Calculated properties

interstitial H in a-InGaZnO<sub>4</sub> at a reduced density of 5.24 g/cm³, 168-atom sample no. 5 / DD-PBE0 + transition-state theory with r2SCAN prefactors (remark: a learned potential made the glass; the activation energy is too high, to judge by measurements) / log10 of the defect diffusion coefficient in cm²/s for charge state +1 at 100 °C -16.9 / log10 of the defect diffusion coefficient in cm²/s for charge state +1 at 200 °C -13.6 / log10 of the defect diffusion coefficient in cm²/s for charge state +1 at 300 °C -11.6 / log10 of the defect diffusion coefficient in cm²/s for charge state +1 at 400 °C -10.1